Computed values

| formula | symmetry | case | method | remark | result |
|---|---|---|---|---|---|
| monoclinic hafnium(IV) oxide | P2_1/c, no. 14 | C_O–Sr_Hf, charge +2, at a 3-fold site of O, C1 symmetry, local vibrational mode: the 3rd highest of 3, mostly of atoms other than the defect's C | RPBE at r²SCAN's lattice | its lab check passed, but had no case like this; may lie within the host's longitudinal optical band | harm. freq. 833 1/cm |
| α-cobalt metal | - | Mn_Co | RPBE | - | site-projected magnetic moment at the solute, μ_solute -2.9 μ_B; total magnetization change on defect formation -6.3 μ_B |
| bare α-Al2O3 (0001) substrate | - | surface Al atom (bonded to 5 O; 1.5 Å below the adsorbate-free surface's top heavy atom) beside intact adsorbed BCl3, at a coverage of 0.73/nm² | PBEsol ΔSCF on r²SCAN+rVV10 geometries | its lab check passed, but had no case like this; at best metastable, as a reacted form is lower; a bond of the surface opens | XPS chemical shift of Al 2p3/2 from the substrate component 0.31 eV |
| the gas-phase reaction RhCp(CO)(PEt3) → RhCp(CO) + PEt3 | - | - | PBE0-D3(BJ) | - | Rh-P bond distance to the departing ligand in the reactant complex 2.225 Å; total Wiberg-Mayer bond index to the leaving ligand 0.69; relaxed force constant of the cleaved bond, before cleavage 217 N/m; Bader charge of the leaving ligand in the reactant 0.34 e; D_e to unrelaxed fragments 288 kJ mol⁻¹ |
| α-cristobalite SiO2(101) surface with 4.9 single silanols/nm² | - | etch step (*O)Si(CH3)3 + HCl(g) → *OH + SiCl(CH3)3(g) (HCl breaking the last Si-O back bond), in-plane cell area of 1.63 nm² | transition-state theory on HSE06-D3(BJ)//r²SCAN+rVV10 with a CCSD(T) cluster correction | r2SCAN+rVV10 missed its lab check on barriers | log10(r/s⁻¹) for barrier crossing per vacant site from the gas at 1 Torr and 25 °C -18.7; log10(r/s⁻¹) for barrier crossing per vacant site from the gas at 1 Torr and 250 °C -9.8; log10(r/s⁻¹) for barrier crossing per vacant site from the gas at 1 Torr and 600 °C -5.0; log10 of the forward rate constant (s⁻¹) at 25 °C, starting from the adsorbed reactant -10.1 |
| otherwise H-terminated Si(110) | - | reaction Ga(CH3)3(g) → Ga(CH3)2* + CH3* (dissociative adsorption) at two top atoms that surface each other across a trough (bare Si and bare Si), surface supercell of 1.25 nm² | r²SCAN+rVV10 | not checked against measurements | adsorption energy before reaction, E(adsorbed) − E(separated) -0.44 eV; reaction energy from separated reactants to product -2.86 eV |
| the gas-phase dissociative electron attachment e⁻ + MoO2(NMe2)2 → MoO2(NMe2)⁻ + NMe2 | - | - | B2GP-PLYP-D3(BJ)//ωB97X-D3(BJ) | not checked against measurements | thermochemical threshold E_th(0 K) 2.12 eV |
| Zr + Cd system (two neutral atoms in free space) | - | head-on impact, CM-frame energies, lowest electronic state obtained | scalar-relativistic ωB97M-V | not checked against measurements | apsis of the collision at 1000 eV 0.691 Å; apsis of the collision at 3000 eV 0.4876 Å |
| F interstitial defect in amorphous InGaZnO4, cooling rate = 270 K/ps | - | site occupied as fluoride at defect charge -1, F lying 2.21 Å from one Zn and 2.21 and 2.28 Å from two In cations, electron chemical potential at the CBM, ½F2 reference state | DD-PBE0 | a learned potential made the glass; not checked against measurements; one site in one model | E_f (q = -1) -3.63 eV |
| lanthanum-doped HfO2 in the polar Pca2_1 phase, La on 6.25% of cation sites with compensating V_O on 1.56% of O sites | - | (111) film, in-plane biaxial strain +1%, a single quasi-random Hf30La2O63 configuration | r²SCAN+rVV10 | - | average Bader charge of La 2.14 e; average Bader charge of Hf 2.73 e; average Bader charge of O -1.37 e |
| gaseous TeH(NEtMe) | - | name: (ethylmethylamido)hydridotellurium | ωB97M-V//ωB97X-D3(BJ) | the ion is at best metastable | energy of the relaxed cation relative to the cation at the neutral geometry -0.90 eV |
| gas-phase dissociative ionization e⁻ + GaMe3(OMe2) → GaMe3⁺ + Me2O + 2 e⁻ | - | - | B2GP-PLYP-D3(BJ)//ωB97X-D3(BJ) | not checked against measurements | thermochemical threshold E_th(0 K) 9.09 eV |
| free-standing (100) film of 3 cation layers cut from body-centred tetragonal (P42/mnm) ZnO | - | indices based on a 5.5 × 5.5 × 3.3 Å unit cell, bare surfaces | r²SCAN+rVV10 | not checked against measurements | surface formation energy (mean of both faces) 0.91 J/m²; total energy with respect to the bulk wurtzite structure (space group P63mc) 415.5 meV per cation; energy of the crystal that it was cut from relative to the bulk wurtzite (P63mc) phase 76.7 meV per cation; unsigned vacuum potential jump ΔV_vac between opposite faces 0.00 eV |
| 2H-tungsten(IV) selenide | P6_3/mmc, no. 194 | O_i | HSE06 | a further charge may be stable; a lower state may be missing; this method missed its lab check | only thermodynamically stable charge state 0.00 e |
| *Al(C2H5)3 decomposition to *Al(C2H5)2 + *C2H5 over the Al-terminated (001) facet of θ-phase CuAl2 with acetylacetonate (acac) preadsorbed at 1.1 nm⁻² | - | 1.83 nm² cell, acac: acetylacetonate | optB88-vdW//rev-vdW-DF2 | the same calculation in rev-vdW-DF2 missed its lab check on clean surfaces' barriers; the surface itself rearranges; it may split as it lands | transition-state energy relative to the adsorbed reactant 0.28 eV |
| CoI(CO)2⁻ formation through loss of neutral CO in DEA to gaseous CoI(CO)3 | - | - | r²SCAN-D4//ωB97X-D3(BJ) | not checked against measurements; a ground state's spin is unsure | thermochemical threshold E_th(0 K) -1.00 eV |
| SiH2Cl* → SiH2* + Cl* on Rh(211) | - | - | r²SCAN+rVV10//rev-vdW-DF2 | not checked against measurements; a bond is so stretched that an adsorbate may be little more than its pieces; the slab's lower magnetic state isn't used | ΔE of reaction with adsorbates at infinite separation -0.72 eV |
| gaseous SiH(NMe2)⁺ | - | doublet, cation of: (dimethylamido)hydridosilicon | ωB97X-D3(BJ) | - | Hirshfeld atomic charge of Si 0.69 e; charge from Hirshfeld population analysis on the lone H bound to the central Si 0.03 e; dimethylamido ligand charge (Hirshfeld) 0.28 e; unpaired spin population on silicon from Hirshfeld analysis 0.80; unpaired spin population on the terminal H of the central Si from Hirshfeld analysis 0.13; Hirshfeld spin population on the dimethylamido ligand 0.07 |
| single lead adatom on suspended monolayer SnS2 (1T polytype) without defects | - | at the relaxed adatom position | r²SCAN+rVV10 | this method missed its lab check | vertical distance from the sheet midplane 3.22 Å |
| Ga-As bond breaking by H2SO4(aq) in GaAs modeled as a Ga(OH)2(H2O)-AsH2 cluster | - | explicit solvation by 3 extra waters, 1 molar etchant in preassociated form, bond from metal to entering group formed first | ωB97M-V/C-PCM//B3LYP-D4 | this method missed its lab check; includes the metal's uptake of water; the metal may hold too few waters | ΔG of the reactant complex vs. separated reactants (25 °C) -33.4 kJ mol⁻¹; Gibbs free energy of the first transition state (H transfer) relative to the separated reactants at 25 °C 28.3 kJ mol⁻¹; Gibbs energy of the first intermediate relative to the separated reactants (with the bond whole and no new group other than water on the metal, 25 °C) 11.0 kJ/mol; free energy of the second transition state (formation of the Ga–O bond) relative to the isolated reactants at 25 °C 5.6 kJ mol⁻¹; relative free energy of the bond-intact second intermediate bearing a new non-aqua ligand on the metal (25 °C, sum of isolated reactants set to zero) -40.0 kJ mol⁻¹; Gibbs free energy of TS3 (Ga-As bond cleavage) relative to the separated reactants at 25 °C -36.4 kJ mol⁻¹ |
| gaseous HfI2 | - | - | PBE0-D3(BJ) | - | electric dipole moment 0.00 D; highest occupied molecular orbital (HOMO) energy -6.06 eV; computed E_LUMO − E_HOMO 3.47 eV; zero-point vibrational energy 2.5 kJ mol⁻¹; standard molar entropy at 298 K 328 J/(mol K); strongest IR band position (harmonic) 222 1/cm |
| aqueous [Co(C3H3O4)(H2O)5]⁺ | - | octahedral, quartet, ligand bound by 1 carboxyl O, protonated at carboxyl O; ligand, in any protonation state: malonate | ωB97M-V/SMD//B3LYP-D4 with no outer waters | - | IAO partial charge of Co 1.43 e; intrinsic atomic orbital charge on the malonate ligand -0.79 e; mean net charge per inner-sphere water molecule in the intrinsic atomic orbital basis 0.07 e; IAO partial charge of the most positively charged hydrogen atom 0.435 e; N_α − N_β on Co 2.80 |
| elementary step Ru(PF2)(PF3)* + * → Ru(PF3)* + PF2* on Ru(0001) | - | - | optB88-vdW//rev-vdW-DF2 | the same calculation in rev-vdW-DF2 missed its lab check | transition-state energy relative to the adsorbed reactant 0.76 eV |
| clean W(110) compared with amorphous SiO2 with an OH density of 4.1 nm⁻² | - | initial uptake of (cyclopentadienyl)tris(dimethylamido)hafnium after the inhibitor 1,2,4-triazole (100 Pa; a layer with a one-molecule gap in each cell wherever it stays), under 10 Pa of precursor | transition-state theory on rev-vdW-DF2//r²SCAN+rVV10 (no better than guessing on published processes) | this method missed its lab check on sticking probabilities; first steps on ideal surfaces, not a film's selectivity; one patch of a glass that a learned potential made; the slab has a lower form; this approach missed its lab check on selectivity; uptake on W(110) may be too high | log10[uptake rate on W(110) / uptake rate on SiO2] at 150 °C 0.0; log10[uptake rate on W(110) / uptake rate on SiO2] at 250 °C 0.0; log10[uptake rate on W(110) / uptake rate on SiO2] at 350 °C 0.0 |